{"compound": "amorphous SiO2 with 4.1 OH per 100 Å² of surface", "system": "MoCl5 adsorbed on a full inhibitor layer of (tert-butyl)(dimethylamino)dimethylsilane (bound by SiMe2(tBu)(NMe2) + H* → SiC6H15* + C2H7N; 2.1 per nm²), less one molecule per cell,, 1.45 nm² surface unit cell", "method": "transition-state theory on rev-vdW-DF2//r²SCAN+rVV10", "remark": "not checked against measurements; one patch of a glass that a learned potential made; the slab has a lower form; with estimated vibrations", "log10 of the rate constant for non-dissociative desorption in s⁻¹ at 250 °C": 12.1}
{"compound": "hydroxylated (-111) surface of monoclinic HfO2 with 2.3 terminal and 2.3 bridging OH groups per nm²", "system": "C atom (bonded to 2 H, C and Ga; one of 2 alike) of intact adsorbed GaEt3, adsorbate coverage of 0.76 per nm²", "method": "PBEsol ΔSCF on r²SCAN+rVV10 geometries", "remark": "not checked against measurements", "core-level C 1s binding-energy shift (relative to C bonded to 2 H, C and Ga in gaseous GaEt3) [eV]": -1.23}
{"compound": "surface reaction cyclo[C(C)CHCHC(CC)CHCH](ads) → cyclo[C(C)CCHC(CC)CHCH](ads) + H(ads) on Ru(0001)", "method": "optB88-vdW//rev-vdW-DF2", "remark": "not checked against measurements", "energy of reaction with all species adsorbed separately [eV]": 0.49}
{"compound": "Sc in place of Ga paired with a vacancy of N at the 180° domain wall on (10-10) in wurtzite GaN", "system": "the zigzag inversion boundary IDB*, charge +1, defect at (0.333, 0.667, 0) and (0.333, 0.667, -0.5) of the non-polar parent's cell, one defect per 99 Å² of wall, wall moving held flat", "method": "r²SCAN+rVV10", "remark": "not checked against measurements; uncorrected for its images' field, which can attract the wall", "barrier to the wall stepping through the defect in the more favourable direction [eV]": 3.090, "barrier to the wall stepping through the defect in the less favourable direction [eV]": 3.460, "highest overall energy barrier for domain-wall motion past the defect in the easier direction [eV]": 3.853, "ΔE_barrier for the DW to pass the defect, overall, harder direction [eV]": 3.912}
{"compound": "As2 Co1 Zr6", "space_group": "P-62m, #189", "system": "at the r2SCAN equilibrium geometry", "method": "LAK", "v_F (Fermi-surface average) [×10⁵ m/s]": 3.51}
{"compound": "Ga2O3 in the amorphous phase", "system": "Ga atom (bonded to 4 O; 3.85 Å from the defect) at an O vacancy (charge +2; the missing O was bonded to 3 Ga; nearest metals Ga at 1.9 Å, Ga at 2.1 Å, Ga at 2.3 Å, Ga at 3.0 Å and Ga at 3.1 Å)", "method": "r2SCAN meta-GGA", "remark": "not checked against measurements; a learned potential made the glass; includes a lasting rearrangement of the glass; without the cell's charged background, about 0.2 eV higher per unit of positive charge; with the core hole its sign may differ", "Ga 1s BE shift (initial state only) vs. mean Ga BE of the defect-free film [eV]": -0.09, "change in the atom's initial-state Ga 1s binding energy on introducing the defect [eV]": -0.12}
{"compound": "non-crystalline In-Zn oxide of metal composition In:Zn = 1:3", "system": "O atom (bonded to 1 In and 3 Zn at 1.96 to 2.43 Å), sample 3, generated by quenching, no defect introduced", "method": "HSE06 on r²SCAN geometries", "remark": "such values missed their lab check; a learned potential made the glass; the sign means little, as η is near 1", "¹⁷O NMR quadrupolar coupling parameter C_Q [MHz]": -3.76}
{"compound": "the gas-phase dissociation SiH2(OiPr)⁻ → SiH2 + OiPr⁻", "method": "ωB97M-V//ωB97X-D3(BJ)", "remark": "not checked against measurements", "energy of dissociation at 0 K [eV]": 3.29}
{"compound": "isolated Mo adatom on the clean p(2×2) buckled-dimer Si(100) surface", "method": "rev-vdW-DF2", "remark": "the same calculation in r2SCAN+rVV10 missed its lab check on barriers; it lies within the top layers, so is no ordinary adatom; probably depends on the cell's size; assumes that the spin changes freely along the path", "adatom migration barrier for hopping in the most favorable direction [eV]": 1.947}
{"compound": "gaseous Ge(SH)2", "system": "name: bis(sulfanyl)germanium", "method": "PBE0-D3(BJ)//ωB97X-D3(BJ)", "remark": "not checked against measurements", "first vertical ionization energy [eV]": 9.19, "adiabatic IE [eV]": 8.87, "VEA [eV]": 0.61, "electron affinity (adiabatic) [eV]": 0.95, "VDE of the anion [eV]": 1.44}
{"compound": "Zr-N bond-breaking reaction in wet etching of an oxidized zirconium nitride surface (modeled as the cluster ZrF3-NHZr(OH)3) by aqueous HCl", "system": "1 M pre-complexed etchant, +3 explicit H2O, new metal-ligand bond forms first", "method": "B3LYP-D4/C-PCM", "remark": "this method missed its lab check; the metal has fewer neighbors than in many solids, so may react far more easily than its film; the metal may hold too few waters; ωB97M-V's barriers on metals are below measured ones; forms with a further bridge, which can be much lower, were left out", "rise in G at 25 °C evaluated between the same two points as the ωB97M-V barrier [kJ mol⁻¹]": 60.7}
{"compound": "isolated neutral Te–Pb atom pair", "system": "most stable electronic state found within the spin-unrestricted approach", "method": "scalar-relativistic Hartree-Fock", "remark": "unlike r2SCAN's", "net number of unpaired spins at a separation of 0.45 Å": 4, "net number of unpaired spins at a separation of 0.7 Å": 4, "net number of unpaired spins at a separation of 0.9 Å": 2}
{"compound": "free-standing ZrO2 slab (parent phase: polar orthorhombic Pca21, orientation: (111), cation layers: 5)", "system": "bulk P along [001], H2O surface density of 5 per 46 Å² on each of the two faces", "method": "one-shot HSE06 on r²SCAN+rVV10 orbitals and geometries", "remark": "this method missed its lab check; some molecules are loosely bound and turn easily; sensitive to the arrangement of H; the k-mesh can miss a band edge", "ionization energy (IE) from the bulk VBM at the face with positive polarization charge [eV]": 6.17, "ionisation energy from the bulk band edge (polarisation's negative face) [eV]": 8.24}
{"compound": "Au2 Y1", "space_group": "I4/mmm, #139", "system": "(100)-oriented single crystal, current in the (100) plane at 90° to [010], completely diffuse boundary scattering at the surfaces", "method": "r²SCAN + a Boltzmann size-effect model", "remark": "not checked against measurements; its bulk resistivity comes from a calculation that missed its lab check", "ρ(295 K) of a square wire, w = h = 5 nm [μΩ cm]": 30.6, "ρ(295 K) of a square wire, w = h = 10 nm [μΩ cm]": 20.2, "ρ(295 K) of a square wire, w = h = 20 nm [μΩ cm]": 14.6}
{"compound": "Pt-site W in free-standing 1T-PtSe2 single layer", "method": "HSE06 hybrid DFT", "remark": "such sites, shapes and spins missed their lab check", "net magnetic moment from spin at q = -1 [μB]": 3, "nearest-neighbour W–Se distance in charge state -1 [angstrom]": 2.59, "Bader charge on W (q = -1) [e]": 1.32}
{"compound": "cleavage of free Co(SiCl3)(CO)2⁺ into Co(CO)2 and SiCl3 with the charge remaining on Co(CO)2", "method": "ωB97M-V//ωB97X-D3(BJ)", "remark": "not checked against measurements", "energy of dissociation at 0 K [eV]": 1.79}
{"compound": "MoP", "space_group": "P-6m2", "system": "free-standing 0.8 nm thick (0001) film, 5 atomic layers, both faces Mo-terminated, with 5.5 H atoms/nm² adsorbed in an ordered layer on the top face, 300 K, current along [1-100]", "method": "RPBE on rescaled r²SCAN geometries", "remark": "not checked against measurements; functionals differ widely on its moments", "ballistic conductance per unit width for a Fermi level shift of -0.2 eV [G₀/nm]": 7.95, "ballistic conductance per unit width for a Fermi level shift of -0.1 eV [G₀/nm]": 8.34, "ballistic conductance per unit width for a Fermi level shift of +0.1 eV [G₀/nm]": 6.45, "ballistic conductance per unit width for a Fermi level shift of +0.2 eV [G₀/nm]": 6.16}
{"compound": "interstitial H in amorphous In-Ga-Sn-Zn oxide (In:Ga:Sn:Zn = 2:1:1:2)", "system": "+1 charge state, OH with O bonded to Zn×2 (1.99/2.03 Å) and In (2.33 Å), d(H···O) = 1.67 Å to the next O", "method": "r2SCAN meta-GGA", "remark": "a learned potential made the glass; this method's wavenumbers just missed their lab check", "O-H stretching mode frequency (harmonic) [cm-1]": 3129, "r(O–H) [angstrom]": 0.994, "Q_B(H) [e]": 0.62}
{"compound": "O at the asymmetric 33.6° grain boundary (-2 -13 5)/(-3 -3 2) (Σ33) in bcc Mo", "system": "lowest configuration found in the search, areal density 1.43 solute atoms/nm²", "method": "PBEsol + Landauer transport", "remark": "the same calculation in r2SCAN missed its lab check on pure metals' clean boundaries", "additional specific resistance due to the solute [fΩ m²]": 0.087, "resistance-area product [fΩ m²]": 0.900, "electron reflection coefficient R (mean), (-2 -13 5) side incidence [%]": 53.4, "electron reflection coefficient R (mean), (-3 -3 2) side incidence [%]": 52.6, "Landauer conductance per unit area [×10¹⁵ S/m²]": 0.5894}
{"compound": "the gas-phase reaction Zr(OMe)4(NCMe) → Zr(OMe)4 + MeCN", "system": "NCMe: acetonitrile", "method": "CCSD(T)//PBE0-D3(BJ)", "remark": "not checked against measurements", "bond-breaking enthalpy at 298 K [kJ mol⁻¹]": 25.9}
{"compound": "(100)-(2×1) Si0.5Ge0.5 with one H on each dimer atom", "system": "etch step (*Ge)(*GeH)(*Si)SiH + HF(g) + H2O(g) → (*Ge)(*GeH)(*Si)SiF + H2(g) + H2O(g) (HF replacing H, with H2O as the proton's relay), site with one Si atom initially bonded to one H (1.49 Å), one Si (2.36 Å) and two Ge (2.40, 2.45 Å), 1.22 nm² surface cell", "method": "rev-vdW-DF2//r²SCAN+rVV10", "remark": "not checked against measurements; one random arrangement of the alloy", "initial-state coadsorption energy E_coads for both molecules (negative values indicate binding) [eV]": -0.67, "energy of the separated products relative to the separated reactants [eV]": -1.00, "energy change from the separated reactants to the products as adsorbed, desorption not included [eV]": -1.34, "total desorption energy of both gaseous products [eV]": 0.34}
{"compound": "pristine (0001) facet of α-phase Al2O3", "system": "surface O atom (bonded to 5 Al; 2.2 Å below the adsorbate-free surface's top heavy atom; one of 2 alike) beside intact adsorbed MgCp2, adsorbate coverage of 0.73 per nm²", "method": "r²SCAN on r²SCAN+rVV10 geometries", "remark": "partly dissociated, with a bond stretched by over 18%", "ground-state partial charge on O from Bader analysis [e]": -1.70, "O Bader charge (core-hole state, incl. hole charge) [e]": -0.99, "range of initial-state O 1s core-level shifts among like atoms (max − min) [eV]": 0.07}
{"compound": "WZ AlN(0001) between (0001)-oriented zirconium plates with no voltage across them", "system": "8 cation planes thick, hcp Zr strained to fit the film, single domain, at the interface that the polarization points away from", "method": "r²SCAN+rVV10", "remark": "not checked against measurements; an electrode reconstructed; an interface reacted", "interlayer spacing between the last cation layer of the film and the first electrode layer [angstrom]": 2.26, "corrugation of the electrode plane nearest the film [angstrom]": 0.00, "area-normalized Bader charge of the adjacent half-electrode [e/nm²]": 27.56, "avg. Bader charge, outermost film N [e]": -1.86, "maximum N–cation rumpling at the film's termination (positive for N outward) [angstrom]": 3.61}
{"compound": "w-AlN", "system": "phosphorus substituting for nitrogen, optimal growth conditions for doping, P at 0 eV and N at -1.76 eV on a chemical-potential scale where the pure elements are 0", "method": "r²SCAN with HSE06 band edges", "remark": "an unsure finite-size correction; not checked against measurements", "E_form at the VBM (q = +6) [eV]": -0.19, "E_form at the VBM (q = +3) [eV]": 0.70}